Computed values

Compound, Symmetry, Theory, Remark, "E_mix (ref. MoO3 and WO3, both P21/m) [meV per atom]"
monoclinic ordered Mo0.25W0.75O3, Cm, vdW-DF-C09, doubtful: it includes the strain energy of another functional's geometry, 1.174